Computed values

compound; system; theory; remark; piezo coefficient d33 [pm/V]; piezo coefficient d31 [pm/V]; piezo coefficient d15 [pm/V]; film piezoelectric modulus d33,f under substrate clamping, along c [pm/V]
Ca/O co-substituted wurtzite AlN (2.08% of cation sites Ca, 2.08% of anion sites O); σ = 0, monodomain, single SQS configuration, Al47CaN47O; HSE06 hybrid DFT; the same calculation in r2SCAN+rVV10 missed its lab check; 5.8; -2.3; -2.8; 4.33
w-Al0.83Sc0.17N with 12.5% O on the anion sublattice and 4.17% compensating vacancies on the cation sublattice; σ = 0, monodomain, single SQS configuration, Al38Sc8N42O6; GGA-PBEsol; the same calculation in r2SCAN+rVV10 missed its lab check; 18.1; -7.0; -3.1; 10.61
magnesium-doped wurtzite BeO (25% of cation sites); σ = 0, monodomain, single SQS configuration, Be36Mg12O48; DFT-LDA; not checked against measurements; 6.9; -3.1; -2.6; 4.51
wurtzite ZnO with uncompensated vacancies on 4.17% of the O sites; stress-free, Zn48O46 cell, single domain; r2SCAN meta-GGA; "not checked against measurements; may be wrong, to judge by measurements"; 10.9; -5.1; -10.7; 5.89